First-principles data

[r²SCAN+rVV10] orthorhombic Ba2LaGaSe5 (space group #36): average QTAIM atomic volume of Ba = 27.1 Å3, average QTAIM atomic volume of La = 22.0 Å3, average QTAIM atomic volume of Ga = 15.1 Å3, average QTAIM atomic volume of Se = 36.4 Å3
[r²SCAN] monoclinic Sc2PtSi (space group #11): real part of the dielectric function at 633 nm = -0.86, ε″(633 nm) = 20
[r²SCAN] cubic Cs4AgCa3F12 (space group #229): formation energy per atom = -3.30 eV per atom
[r²SCAN] rhombohedral MgSn(CO3)2 (space group #148): Sn 5s PDOS per atom integrated over occupied states = 1.9, centroid of the occupied Sn 5s PDOS (E_VBM = 0) = -3.61 eV, Sn 5p PDOS per atom integrated over occupied states = 0.9, centroid of the occupied Sn 5p PDOS (E_VBM = 0) = -4.51 eV, C 2p PDOS per atom integrated over occupied states = 1.4, centroid of the occupied C 2p PDOS (E_VBM = 0) = -6.97 eV